Compound; Space group; System; Method; Mean outward shift of the defect site's first shell of neighbours [Å]; Largest shift of a host atom [Å]
Al3PAs2; C2; neutral Va_P center, periodic cell with 48 atoms; r2SCAN; -0.209; 0.341
CdGa2Se2Te2; C2; neutral Te_Se center, periodic cell with 35 atoms; r2SCAN; 0.107; 0.152
VTaO4; I-4m2; neutral Va_O center (next to 1 Ta and 2 V), periodic cell with 30 atoms; r2SCAN; 0.232; 0.270
Zr2CoNi9; P4/mmm; neutral Va_Co center, periodic cell with 48 atoms; r2SCAN; -0.040; 0.081
RuZnSn4; I4/mcm; neutral Va_Sn center, periodic cell with 24 atoms; r2SCAN; -0.080; 0.388
La4Sn3; I-43d; neutral Va_La center, periodic cell with 28 atoms; r2SCAN; -0.033; 0.423
Sc5Cu2; C2/c; neutral Cu_Sc center (next to 2 Cu), periodic cell with 28 atoms; r2SCAN; -0.004; 0.367
CdHgSSe; P3m1; neutral Va_Se center (site 2 of 3), periodic cell with 36 atoms; r2SCAN; -0.401; 0.704